Computed values

compound, symmetry, method, m* (hole polaron) [m₀]
marcasite FeS2, -, DFT (r2SCAN), 1.0
Cd2Sn2AsP3, No. 5, r²SCAN+rVV10 and r²SCAN, 0.28
hexagonal Pr2O3, -, DFT (r2SCAN), 4.8
LaGaOSe2, No. 29, DFT (r2SCAN), 1.3
Sr5SeS4, C2/m, r²SCAN+rVV10 and r²SCAN, 1.4
TlInS2, R-3m, DFT (r2SCAN), 0.61
CaCuScSeS2, No. 63, DFT (r2SCAN), 1.2
Sr2Zn2O2TeSe, No. 156, DFT (r2SCAN), 1.2
Rb3BAs2, C2/c, r²SCAN+rVV10 and r²SCAN, 5.9
Ba2P7I, No. 11, r²SCAN+rVV10 and r²SCAN, 1.5
BiMg2SbO6, No. 146, DFT (r2SCAN), 10
CaMg(TeO3)2, No. 15, DFT (r2SCAN), 8.6
AlPS4, No. 112, r²SCAN+rVV10 and r²SCAN, 1.8
chalcopyrite AgAlSe2, No. 122, DFT (r2SCAN), 0.93